At the PBEsol level, the (1 0 0) surface of cesium potassium palladium hydride CsKPdH4 in I-4m2, no. 119 (6.1 Å film) shows an E_vac − E_CBM of 1.47 eV. According to HSE06, a platinum-on-gold substitution (PtAu) in SrAu2Ga intermetallic in P63/mmc, no. 194 (1 in 16) has a density of electronic states g(E) within roughly 0.4 eV on either side of the Fermi level of 0.373 states/eV per atom. At the MACE-MPA-0 (machine-learned potential) level, a calcium-on-potassium substitution (CaK) in ordered Cs0.5K0.5O in C2/c, no. 15 (1 in 8) shows a ΔE_sub of -1.77 eV. At the HISS level, a niobium-on-scandium substitution (NbSc) (11-fold site) in scandium gallium silicide Sc5Ga2Si in Fmmm, no. 69 (1 in 20) shows a density of electronic states g(E) within roughly 0.4 eV on either side of the Fermi level of 0.559 states/eV per atom.